{"compound": "Ge3S4Se2", "space_group": "P3m1", "method": "HSE06+D3(BJ)", "remark": "doubtful: it includes the strain energy of another functional's geometry", "formation energy [eV/atom]": -0.3}